{"formula": "Cs3CuF4MgS", "sg": "P2_1/m", "xc": "DFT (r2SCAN)", "V/N [Å3/atom]": 26.9}
{"formula": "Al3CuY2", "sg": "P6_3/mmc", "xc": "DFT (r2SCAN)", "V/N [Å3/atom]": 19.2}